First-principles data

According to DFT-PBEsol, a nanosheet of Hf₂Zr₂Se₄Te₃S (uniaxial Δa/a_0 = -2%, with a the shortest lattice vector) (remark: doubtful) has a work function of 5.00 eV.

At the DFT-PBEsol level, a nanosheet of Ni₂SeTe (uniaxial Δa/a_0 = -1.2%, with a the shortest lattice vector) (remark: doubtful) shows a work function of 4.92 eV.

At the PBE+D3 level, a nanosheet of I shows a work function of 5.35 eV.

According to DFT (LDA), a nanosheet of W₂VS₅Se (remark: doubtful) has a work function of 5.96 eV.

According to rVV10, a sheet of PbSiSe2Te (remark: doubtful) has a work function of 6.03 eV.

At the DFT-PBEsol level, a nanosheet of CuCrO₄ shows a work function of 6.98 eV.

At the optB88-vdW level, a sheet of NbMoTe4 shows a work function of 5.09 eV.

At the DFT-PBEsol level, a nanosheet of TaMoTe₄ shows a work function of 5.03 eV.